niobyl phosphate (P-1, no. 2); r²SCAN; magnetic moment per atom 0.00 μ_B/atom
holmium oxybromide (P4/nmm, no. 129); r2SCAN+rVV10; atomic volume 19.8 Å^3/atom
Sc2CBr2 (P-3m1); r²SCAN; atomic volume 20.7 Å^3/atom
In₇Ge₃ (C2/m, no. 12); r²SCAN; E_f 0.02 eV/atom
AgBi2Te4 (R-3m); r2SCAN+rVV10; magnetic moment per atom 0.00 μ_B/atom
Cr₅Te₈ (P-3m1, no. 164); r²SCAN; μ_0M (r2SCAN) 0.50 T
Fe₆Al₂C (Fm-3m, no. 225); r²SCAN; incompressibility 159 GPa
BiVO4 (Cc); G0W0 with spin-orbit coupling; calculated VBM–CBM gap 3.71 eV
La₃ScGe₃ (Cc, no. 9); r²SCAN (remark: the magnetic order is undecided); maximum magnetic moment on an individual atom 0.13 Bohr magnetons; saturation magnetization 0.02 T; abs(P(EF)) 28 %
LiCo₄Mn₅Si₁₀N₂₀ (I-4, no. 82); r²SCAN; G-modulus 101 GPa; Young's modulus 259 GPa
AgSbTe (P-1, no. 2), (100) slab; r2SCAN+rVV10; surface energy per unit area 0.36 J/m²
LuGa3O6 (Pna21); r2SCAN+rVV10; atomic volume 10.9 Å^3/atom
TiMoPt₂ (Pmma, no. 51); r²SCAN; E_f -0.68 eV/atom
Tl₂PoTe₃ (R-3m, no. 166); r²SCAN; atomic volume 36.7 Å^3/atom
Ba₃ScRhBi₄ (Amm2, no. 38), no spin; r²SCAN; density ρ 7.53 g/cm3; cohesive energy Ec 3.65 eV/atom; total DOS at the Fermi energy 0.401 per eV per atom
Ba₆Nb₃Mo₄O₂₁ (R-3, no. 148), double counting: following, bands: r2scan, kelvin: 600; r2SCAN+DMFT at 600 K; smaller of the magnetic-ion shares of the valence and conduction band edge states in DMFT, taken as 0 when no gap exists or a wide band sets it 0.00 %
YCo₄Ir (P-6m2, no. 187); r2SCAN with spin-orbit coupling in second variation; orbital moment mL of the most magnetic atom calculated with r²SCAN 0.120 Bohr magnetons
Nb₅Ge₄ (Pnma, no. 62); r²SCAN; atomic volume 16.8 Å^3/atom
MnTe (F-43m); the relaxation of a second structure type (r2SCAN+rVV10); change in DFT band gap on transformation to the rock-salt structure -1.39 eV; volume change on transformation to the rock-salt structure -21.2 %
Fe6ScGa2Ir3O18 (P-31m); r2SCAN, by a search for non-collinear orders; total magnetic moment allowing for noncollinear order 0.00 μB per formula unit
Zr₂AgB₃ (R3m, no. 160); r²SCAN; atomic volume 12.7 Å^3/atom
MgBe₈P₆ (P2/c, no. 13); diffusion Monte Carlo on cohesion (with LDA's fixed nodes); atomisation energy per atom calculated with diffusion QMC 3.60 eV/atom
BiNi₂TiO₆ (Pnma, no. 62); r2SCAN+U+rVV10; density ρ 7.01 g/cm3; decomposition energy (negative if stable) 66 meV per atom
RuWO4 (P-421m); r2SCAN+U; density ρ 8.90 g/cm3; decomposition energy (negative if stable) 85 meV per atom